Calculated properties

wurtzite GaN (space group P63mc), B on Ga's site next to Fe on Ga's site, charge 0, C1 symmetry, local vibrational mode: the 2nd highest of 7 / r²SCAN (remark: may lie within the host's longitudinal optical band) / share of the mode's kinetic energy (on the defect's B): 0.35 / share of the mode's kinetic energy (on an N 1.66 Å from the defect's B): 0.13 / share of the mode's kinetic energy (on an N 1.65 Å from the defect's B): 0.11 / share of the mode's kinetic energy (on an N 1.68 Å from the defect's B): 0.08 / share of the mode's kinetic energy (on an N 1.67 Å from the defect's B): 0.03 / angle of the motion from the c axis (for the defect's B): 48 degrees
zinc-blende AlAs (space group F-43m), O on As's site next to a vacancy of Al, charge 0, C3v symmetry, local vibrational mode: the 2nd highest of 5 / r²SCAN (remark: the ground state's spin is unsure; may lie within the host's longitudinal optical band) / share of the mode's kinetic energy (on an Al 1.92 Å from the defect's O, the highest in share of 3 such): 0.23 / share of the mode's kinetic energy (on an Al 1.92 Å from the defect's O, the 2nd highest in share of 3 such): 0.23 / share of the mode's kinetic energy (on an Al 1.92 Å from the defect's O, the 3rd highest in share of 3 such): 0.23 / share of the mode's kinetic energy (on the defect's O): 0.18
zinc-blende ZnSe (space group F-43m), vacant zinc site next to a nitrogen-on-selenium substitution, charge -2, C3v symmetry, local vibrational mode: the 2nd highest of 2 / r²SCAN / share of the mode's kinetic energy (on the defect's N): 0.84 / share of the mode's kinetic energy (on a Zn 1.96 Å from the defect's N, the highest in share of 3 such): 0.04 / share of the mode's kinetic energy (on a Zn 1.96 Å from the defect's N, the 2nd highest in share of 3 such): 0.04 / share of the mode's kinetic energy (on a Zn 1.96 Å from the defect's N, the 3rd highest in share of 3 such): 0.04 / angle of the motion from a ⟨111⟩ direction (for the defect's N): 0 degrees
bixbyite In2O3 (space group Ia-3), titanium-on-indium substitution next to a nitrogen-on-oxygen substitution, charge +3, C1 symmetry, local vibrational mode: the 2nd highest of 2 found about its light atoms, mainly a stretch of Ti-N / r²SCAN (remark: may lie within the host's longitudinal optical band) / share of the mode's kinetic energy (on the defect's N): 0.18 / share of the mode's kinetic energy (on a Ti 1.98 Å from the defect's N): 0.13
cubic Sc2O3, hydrogen in an interstitial position next to a magnesium-on-scandium substitution, charge 0, C1 symmetry, local vibrational mode: the 3rd highest of 3, a bend or wag of H across its bond to O / r²SCAN / share of the mode's kinetic energy (on the defect's H): 0.94 / share of the mode's kinetic energy (on an O 1.01 Å from the defect's H): 0.03 / angle of the motion from a ⟨110⟩ direction (for the defect's H): 3 degrees
α-Al2O3 (space group R-3c), native oxygen interstitial next to a hafnium-on-aluminum substitution, charge -1, C1 symmetry, local vibrational mode: the highest of 3 / r²SCAN / share of the mode's kinetic energy (on the defect's O): 0.36 / share of the mode's kinetic energy (on an O 2.14 Å from the defect's O): 0.26 / share of the mode's kinetic energy (on an O 2.16 Å from the defect's O): 0.22 / share of the mode's kinetic energy (on a nearby O): 0.07 / angle of the motion from the c axis (for the defect's O): 19 degrees
β-Ga2O3 (space group C2/m), nitrogen-on-oxygen substitution next to a magnesium-on-gallium substitution, charge +3, at a 6-fold site of Ga and a 3-fold site of O, C1 symmetry, local vibrational mode: the highest of 2 / r²SCAN / share of the mode's kinetic energy (on the defect's N): 0.58 / share of the mode's kinetic energy (on an O 1.35 Å from the defect's N): 0.24 / share of the mode's kinetic energy (on an O 1.36 Å from the defect's N): 0.18